First-principles data

When the Lu_Sn defect in kesterite-type SnZnCu₂S₄ (1 in 4) is calculated with AM05, the substitution energy is -2.79 eV.
When Si substituting for As in BaSbAs [P3m1] (1 in 9) is calculated with PBEsol, the substitution energy is 0.82 eV.
When Ga substituting for Pt in Sc4PtAu2Zn [R-3m] (1 in 4) is calculated with r2SCAN, the substitution energy is 1.47 eV.
We ran HSE06 on the Se_Te defect in SnTe₂ [#205] (1 in 16) (remark: doubtful: it includes the strain energy of another functional's geometry) and found that its substitution energy is -0.10 eV.
We ran HSE06 on the N_O defect in MnLa₄OS₆ [#186] (1 in 4) (remark: not the ground state; doubtful: it includes the strain energy of another functional's geometry) and found that its substitution energy is 5.59 eV.
We ran PET-OMat-S (machine-learned potential) on Ni substituting for Co (site 1 of 2) in C14 NbCo2 [P63/mmc] (1 in 24) and found that its substitution energy is 0.00 eV.
We ran r²SCAN+rVV10 on the Fe_Ni defect in NiHf₃Si₃ [#12] (1 in 6) (remark: doubtful: it includes the strain energy of another functional's geometry) and found that its substitution energy is 1.00 eV.
When the K_Sr defect in Zn₅Sr [#191] (1 in 6) is calculated with PBEsol, the substitution energy is 1.66 eV.
We ran r²SCAN+D3(BJ)-ATM on Se substituting for S in CaCu2GeS4 [I-42m] (1 in 16) (remark: doubtful: it includes the strain energy of another functional's geometry) and found that its substitution energy is 0.38 eV.
When the Ti_Zn defect in stannite-type ZnCu₂SiTe₄ (1 in 5) is calculated with vdW-DF2 (remark: doubtful: it includes the strain energy of another functional's geometry), the substitution energy is 0.28 eV.
We ran GAM on B substituting for Si (site 7 of 7) in Si [P2221] (1 in 36) (remark: doubtful: it includes the strain energy of another functional's geometry) and found that its substitution energy is 1.51 eV.
When Mo substituting for Nb in HfNb2C3 [P-3m1] (1 in 8) is calculated with LDA (remark: doubtful: it includes the strain energy of another functional's geometry), the substitution energy is 1.40 eV.
We ran N12 on the W_Hf defect (18-fold site) in Ni₁₂Hf₂P₇ [#174] (1 in 4) (remark: doubtful: it includes the strain energy of another functional's geometry) and found that its substitution energy is 2.97 eV.
We ran PET-MAD-S 1.6 (machine-learned potential) on the Sn_In defect (site 3 of 5) in GaIn₅P₂Sb₄ [#1] (1 in 10) and found that its substitution energy is 0.51 eV.
When the Au_Mn defect in AlMn [#221] (1 in 16) is calculated with PET-OMat-S (machine-learned potential), the substitution energy is 0.31 eV.
When the Sb_Te defect (next to 2 Ba and 2 La) in La₂BaTe₄ [#63] (1 in 16) is calculated with MACE-MPA-0 (machine-learned potential), the substitution energy is 2.00 eV.